Crystal & Symmetry & System & measured & Method & Remark & Result \\
\hline
V$_{2}$C & R-3m & - & - & DFT (LDA) & - & lowest Γ-point phonon frequency excluding acoustic modes (imaginary reported as negative) 257.0 1/cm \\
Ta$_{6}$CSb & R-3 & - & - & DFT-HSE06 & - & volume 16.9 Å³ per atom \\
VWRhPt & Pmmm & - & - & rev-vdW-DF2 & - & electronic DOS in a window of about ±0.2 eV centered on the Fermi energy 0.565 states/eV per atom; mean Fermi speed 5.710 10⁵ m/s \\
TaIr$_{3}$ & P6$_{3}$/mmc & - & - & DFT (LDA) & - & formation energy from the elements -0.68 eV per atom \\
WMo$_{2}$ & P-1 & +3% biaxial strain parallel to (010), zero out-of-plane strain & - & DFT-r2SCAN & without LO-TO splitting & highest-frequency Γ mode without LO–TO splitting 236 1/cm \\
NaCaAlH$_{6}$ & F-43m & - & - & rSCAN & - & volume 10.0 Å³ per atom \\
In$_{5}$GaAs$_{6}$ & P-4m2 & - & - & DFT-r2SCAN & - & formation energy from the elements -0.39 eV per atom \\
FrLuTe$_{2}$ & P6$_{3}$/mmc & - & - & r²SCAN+SOC & - & reciprocal of the direction-averaged inverse hole effective mass 0.361 m0 \\
AuAgIn & P4/nmm & - & - & DFT-r2SCAN & - & formation energy from the elements -0.11 eV per atom \\
RhAg$_{4}$ & I4/m & - & - & DFT-HSE06 & - & electronic DOS in a window of about ±0.2 eV centered on the Fermi energy 0.295 states/eV per atom \\
Ni$_{3}$C & R-3c & -1% uniaxial strain parallel to [11-20] & - & DFT-r2SCAN & - & electronic DOS in a window of about ±0.2 eV centered on the Fermi energy 0.625 states/eV per atom; E$_{strained}$ − E$_{unstrained}$ 0.477 meV atom⁻¹; tension-positive uniaxial stress -1.597 GPa \\
MgAg$_{2}$SiTe$_{4}$ & I-42m & -3% biaxial strain parallel to (100), zero out-of-plane strain & - & MACE-MPA-0 (machine-learned potential) & - & E$_{strained}$ − E$_{unstrained}$ 15.35 meV atom⁻¹; average in-plane stress (σ$_{xx}$ + σ$_{yy}$)/2 (tensile > 0) -2.718 GPa \\
CrCu$_{3}$Te$_{3}$Se & R3m & - & - & HISS & - & calculated bandgap 0.00 eV \\
MgScTiCSn & Pmmm & +2.25% uniaxial strain parallel to [010] & - & DFT (LDA) & - & volume 16.2 Å³ per atom \\
InGa$_{2}$Te$_{2}$ & R3m & - & - & DFT-PBEsol & - & bulk modulus B$_{0}$ 42 GPa \\
BaCaAs$_{2}$ & P-6m2 & - & - & HSEsol+SOC & - & calculated minimum vertical band gap 1.057 eV; reciprocal of the direction-averaged inverse hole effective mass 0.581 m0 \\
Ti$_{2}$AuB$_{2}$ & Cmmm & - & - & DFT-PBEsol & - & lowest Γ-point phonon frequency excluding acoustic modes (imaginary reported as negative) 129.3 1/cm \\
KIrSe$_{2}$ & R-3m & - & - & DD-r²SCANH & - & calculated bandgap 1.81 eV \\
MoTa$_{3}$Nb$_{2}$C$_{3}$ & P3m1 & - & - & MS2 & doubtful & electronic DOS in a window of about ±0.2 eV centered on the Fermi energy 0.334 states/eV per atom \\
Zr$_{2}$Zn$_{2}$Al$_{3}$In & Fmmm & - & - & DFT-PBEsol & - & longitudinal wave velocity of the polycrystalline aggregate 5.875 km/s; isotropic aggregate V$_{S}$ 3.549 km/s; Debye temperature from elastic constants 452.1 K \\
Nb$_{2}$MoRu$_{4}$Rh & P4/mmm & - & - & DFT-HSE06 & - & formation energy from the elements -0.17 eV per atom \\
Ba$_{2}$PbSnSe$_{3}$S & Pm & - & - & optB88-vdW & - & Debye temperature from elastic constants 206.8 K \\
InAlN2 & I-42d & -1% uniaxial strain along [001] & Al0.5In0.5N (alloy, wurtzite, P63mc): optical gap 2.56 eV (film, sputtered on sapphire, degenerate n-type 10^20-10^21 cm-3, Burstein-Moss shifted) & DFT-HSE06 & - & calculated minimum vertical band gap 2.535 eV \\
TiPd2 & I4/mmm & -2% uniaxial strain along [001] & - & DFT-PBEsol & - & electronic DOS in a window of about ±0.2 eV centered on the Fermi energy 0.702 states/eV per atom; mean Fermi speed 3.186 10⁵ m/s; E$_{strained}$ − E$_{unstrained}$ 2.897 meV atom⁻¹; tension-positive uniaxial stress -3.271 GPa \\